First-principles data

* In3AlSb4 (R-3m, No. 166): HSE06 computed band gap 0.0 eV
* Ag2ZnBr4 (Aem2, No. 39): PET-MAD-S 1.6 (machine-learned potential) (remark: without LO-TO splitting) highest zone-center phonon 236 cm-1
* In6Te2S (C2/m, No. 12): r2SCAN volume 29 Å³/atom
* Hf2CN4 (P-3m1), +3% biaxial strain in the (0001) plane: SCAN+rVV10 volume 12 Å³/atom
* C6H4ClN3 (Fdd2, No. 43): HSE06+D3(BJ) formation energy 0.2 eV/atom
* SrCuSe2 (Cmcm), +2.4% biaxial strain in the (001) plane, other dimensions held: HSE06 computed band gap 0.0 eV
* Y2CoPdC (P4/mmm), +1% biaxial strain in the (001) plane: r2SCAN strain normal to the (001) plane -0.249 %
* Cs2KSnOF5 (I4mm, No. 107): r2SCAN volume 20 Å³/atom